BaAu6Al2Sn2 [P-1] by r2SCAN -> occupation n_5s per Sn atom 1.7, Sn 5s-band center vs. EF (occupied states) -7.05 eV, occupation n_5p per Sn atom 2.8, Sn 5p-band center vs. EF (occupied states) -3.09 eV
cubic double perovskite Ba2YNbO6 by r2SCAN -> occupation n_5p per Ba atom 5.9, normalized first moment of the occupied Ba 5p projected density of states about the VBM -10.82 eV, occupation n_4d per Y atom 1.3, normalized first moment of the occupied Y 4d projected density of states about the VBM -2.35 eV, occupation n_4d per Nb atom 2.6, normalized first moment of the occupied Nb 4d projected density of states about the VBM -3.21 eV
K2Tl2CdCl6 [C2/m] by r²SCAN+rVV10 -> occupation n_3p per K atom 6.0, normalized first moment of the occupied K 3p projected density of states about the VBM -11.83 eV, occupation n_6s per Tl atom 1.9, normalized first moment of the occupied Tl 6s projected density of states about the VBM -3.06 eV, occupation n_6p per Tl atom 0.8, occupation n_4d per Cd atom 10
C14H12ClNO2 [P-1] by r²SCAN+rVV10 -> occupation n_2p per C atom 2.7, normalized first moment of the occupied C 2p projected density of states about the VBM -4.98 eV, occupation n_1s per H atom 0.7, normalized first moment of the occupied H 1s projected density of states about the VBM -5.90 eV, occupation n_2p per O atom 4.4, normalized first moment of the occupied O 2p projected density of states about the VBM -3.76 eV
Sc2Rh [Fd-3m] by r2SCAN -> occupation n_3d per Sc atom 1.8, Sc 3d-band center vs. EF (occupied states) -1.63 eV, occupation n_4d per Rh atom 8.5, Rh 4d-band center vs. EF (occupied states) -2.60 eV
BaSI [C2/m] by r²SCAN+rVV10 -> occupation n_5p per Ba atom 6.0, normalized first moment of the occupied Ba 5p projected density of states about the VBM -12.81 eV, occupation n_3p per S atom 4.8, normalized first moment of the occupied S 3p projected density of states about the VBM -2.61 eV, occupation n_5p per I atom 5.7, normalized first moment of the occupied I 5p projected density of states about the VBM -2.22 eV
LaCo2In9 [P6/mmm] by r2SCAN -> occupation n_5s per In atom 1.1, In 5s-band center vs. EF (occupied states) -5.88 eV, occupation n_5p per In atom 2.1, In 5p-band center vs. EF (occupied states) -3.75 eV
Ag2CuAlF6 [C2/m] by r2SCAN -> occupation n_2p per F atom 5.7, normalized first moment of the occupied F 2p projected density of states about the VBM -4.64 eV
Pd6AgAu [C2/m] by r2SCAN -> occupation n_4d per Pd atom 9.3, Pd 4d-band center vs. EF (occupied states) -2.25 eV, occupation n_4d per Ag atom 9.8, Ag 4d-band center vs. EF (occupied states) -4.13 eV, occupation n_5d per Au atom 9.7, Au 5d-band center vs. EF (occupied states) -3.97 eV
In8Sn2Bi [C2/m] by r2SCAN -> occupation n_5s per In atom 1.3, In 5s-band center vs. EF (occupied states) -4.59 eV, occupation n_5p per In atom 1.7, In 5p-band center vs. EF (occupied states) -3.56 eV, occupation n_5s per Sn atom 1.5, Sn 5s-band center vs. EF (occupied states) -6.77 eV
MnSO3 [P21/c] by r²SCAN+U -> occupation n_3d per Mn atom 5.2, normalized first moment of the occupied Mn 3d projected density of states about the VBM -2.26 eV, occupation n_3p per S atom 2.1, normalized first moment of the occupied S 3p projected density of states about the VBM -5.61 eV, occupation n_2p per O atom 5.0, normalized first moment of the occupied O 2p projected density of states about the VBM -4.12 eV
Al4Sb2O9 [Pbam] by r2SCAN -> occupation n_3p per Al atom 0.7, normalized first moment of the occupied Al 3p projected density of states about the VBM -4.24 eV, occupation n_5s per Sb atom 1.5, normalized first moment of the occupied Sb 5s projected density of states about the VBM -5.91 eV, occupation n_5p per Sb atom 1.5, normalized first moment of the occupied Sb 5p projected density of states about the VBM -3.67 eV
zinc-blende InAs [F-43m] by r²SCAN+rVV10 -> occupation n_5s per In atom 1.0, normalized first moment of the occupied In 5s projected density of states about the VBM -5.86 eV, occupation n_5p per In atom 1.7, occupation n_4s per As atom 1.5, normalized first moment of the occupied As 4s projected density of states about the VBM -10.63 eV, occupation n_4p per As atom 3.8
CsSr2BiO5 [Immm] by r2SCAN -> occupation n_5p per Cs atom 5.9, normalized first moment of the occupied Cs 5p projected density of states about the VBM -6.93 eV, occupation n_6s per Bi atom 1.0, normalized first moment of the occupied Bi 6s projected density of states about the VBM -8.40 eV, occupation n_6p per Bi atom 1.1, normalized first moment of the occupied Bi 6p projected density of states about the VBM -3.47 eV
Pb5SnBr12 [C2/m] by r²SCAN+rVV10 -> occupation n_4p per Br atom 5.4, normalized first moment of the occupied Br 4p projected density of states about the VBM -2.12 eV
C10H13N3O3 [P21] by r²SCAN+rVV10 -> occupation n_2p per C atom 2.8, normalized first moment of the occupied C 2p projected density of states about the VBM -5.66 eV, occupation n_1s per H atom 0.6, normalized first moment of the occupied H 1s projected density of states about the VBM -6.04 eV, occupation n_2p per O atom 4.5, normalized first moment of the occupied O 2p projected density of states about the VBM -3.85 eV
Pd9PtSn2 [P4/mmm] by r2SCAN -> occupation n_4d per Pd atom 9.3, Pd 4d-band center vs. EF (occupied states) -2.71 eV, occupation n_5d per Pt atom 9.0, Pt 5d-band center vs. EF (occupied states) -2.63 eV, occupation n_5s per Sn atom 1.4, Sn 5s-band center vs. EF (occupied states) -7.99 eV
Y2In9Sn [P4/mmm] by r2SCAN -> occupation n_5s per Sn atom 1.6, Sn 5s-band center vs. EF (occupied states) -6.37 eV, occupation n_5p per Sn atom 2.2, Sn 5p-band center vs. EF (occupied states) -3.48 eV
BaPbOS [Pca21] by r²SCAN+rVV10 -> occupation n_5p per Ba atom 5.9, normalized first moment of the occupied Ba 5p projected density of states about the VBM -11.48 eV, occupation n_6s per Pb atom 1.8, normalized first moment of the occupied Pb 6s projected density of states about the VBM -6.56 eV, occupation n_6p per Pb atom 1.5, normalized first moment of the occupied Pb 6p projected density of states about the VBM -2.30 eV
Pd6CuSn [P4/mmm] by r2SCAN -> occupation n_5p per Sn atom 2.4, Sn 5p-band center vs. EF (occupied states) -4.25 eV
Sn3PS4Cl3 [R3] by r²SCAN+rVV10 -> occupation n_5s per Sn atom 1.9, normalized first moment of the occupied Sn 5s projected density of states about the VBM -4.80 eV, occupation n_5p per Sn atom 1.5, occupation n_3p per P atom 2.8, occupation n_3p per S atom 4.5, normalized first moment of the occupied S 3p projected density of states about the VBM -2.58 eV
SrIn2Sn2 [I4/mmm] by r2SCAN -> occupation n_5s per In atom 1.1, In 5s-band center vs. EF (occupied states) -6.08 eV, occupation n_5p per In atom 2.3, In 5p-band center vs. EF (occupied states) -3.39 eV, occupation n_5s per Sn atom 1.5, Sn 5s-band center vs. EF (occupied states) -7.06 eV
SrMgCo2Ge2 [P-3m1] by r2SCAN -> occupation n_3d per Co atom 8.0, Co 3d-band center vs. EF (occupied states) -2.09 eV, occupation n_4s per Ge atom 1.6, Ge 4s-band center vs. EF (occupied states) -8.91 eV, occupation n_4p per Ge atom 3.6, Ge 4p-band center vs. EF (occupied states) -3.01 eV
C8H9N3O [P-1] by r²SCAN+rVV10 -> occupation n_2p per C atom 2.6, normalized first moment of the occupied C 2p projected density of states about the VBM -5.65 eV, occupation n_1s per H atom 0.6, normalized first moment of the occupied H 1s projected density of states about the VBM -5.80 eV, occupation n_2p per O atom 4.7, normalized first moment of the occupied O 2p projected density of states about the VBM -3.74 eV
Ca2BiMnO6 [P21/m] by r²SCAN+U -> occupation n_2p per O atom 5.1, normalized first moment of the occupied O 2p projected density of states about the VBM -2.80 eV
Mo2SBr2 [Cmcm] by r²SCAN+rVV10 -> occupation n_4d per Mo atom 5.1, normalized first moment of the occupied Mo 4d projected density of states about the VBM -2.85 eV, occupation n_3p per S atom 4.4, normalized first moment of the occupied S 3p projected density of states about the VBM -4.42 eV, occupation n_4p per Br atom 5.2, normalized first moment of the occupied Br 4p projected density of states about the VBM -4.18 eV
Cs4BaSn3Se9 [R3] by r²SCAN+rVV10 -> occupation n_5p per Sn atom 2.1, occupation n_4p per Se atom 4.8, normalized first moment of the occupied Se 4p projected density of states about the VBM -1.27 eV
Sr3Rh2Zn [R-3c] by r2SCAN -> occupation n_4d per Rh atom 9.0, Rh 4d-band center vs. EF (occupied states) -1.68 eV, occupation n_3d per Zn atom 10, Zn 3d-band center vs. EF (occupied states) -7.17 eV
PbC10N2H8Br2 [C2/m] by r²SCAN+rVV10 -> occupation n_2p per N atom 3.6, normalized first moment of the occupied N 2p projected density of states about the VBM -4.48 eV, occupation n_1s per H atom 0.7, normalized first moment of the occupied H 1s projected density of states about the VBM -6.22 eV, occupation n_6s per Pb atom 2.0, normalized first moment of the occupied Pb 6s projected density of states about the VBM -6.02 eV
KLaCr2O8 [P21/c] by r2SCAN -> occupation n_3d per Cr atom 3.9, normalized first moment of the occupied Cr 3d projected density of states about the VBM -3.52 eV, occupation n_2p per O atom 4.7, normalized first moment of the occupied O 2p projected density of states about the VBM -1.94 eV
Y3NiIn3Sn2 [P-62m] by r2SCAN -> occupation n_5p per In atom 2.2, In 5p-band center vs. EF (occupied states) -3.36 eV, occupation n_5s per Sn atom 1.3, Sn 5s-band center vs. EF (occupied states) -7.98 eV, occupation n_5p per Sn atom 3.0, Sn 5p-band center vs. EF (occupied states) -2.79 eV
CuMnI4 [I-4] by r²SCAN+U+rVV10 -> occupation n_3d per Cu atom 9.7, Cu 3d-band center vs. EF (occupied states) -1.95 eV, occupation n_3d per Mn atom 5.2, Mn 3d-band center vs. EF (occupied states) -4.06 eV, occupation n_5p per I atom 5.4, I 5p-band center vs. EF (occupied states) -2.12 eV